tetragonal Ca$_5$GeSi$_2$ [I4/mcm, tetragonal] was studied in r2SCAN meta-GGA, where its principal component of the electric field gradient at the germanium site equals -1.45 ×10²¹ V/m², its EFG asymmetry parameter η at the Ge site equals 0.00, its Ge NQCC (absolute value) equals 6.89 MHz, its Ge NQR frequency ν$_{NQR}$ (highest line) equals 1.15 MHz, its principal component of the electric field gradient at the silicon site equals 3.09 ×10²¹ V/m² and its EFG asymmetry parameter η at the Si site equals 0.42.
rhombohedral Y-Au-In compound Y$_2$Au$_{15}$In$_2$ [R$\bar{3}$m, rhombohedral] was studied in r2SCAN meta-GGA, where its principal component of the electric field gradient at the yttrium site equals 3.02 ×10²¹ V/m², its EFG asymmetry parameter η at the Y site equals 0.00, its principal component of the electric field gradient at the indium site equals -4.09 ×10²¹ V/m², its EFG asymmetry parameter η at the In site equals 0.00, its In NQCC (absolute value) equals 76.4 MHz and its In NQR frequency ν$_{NQR}$ (highest line) equals 12.7 MHz.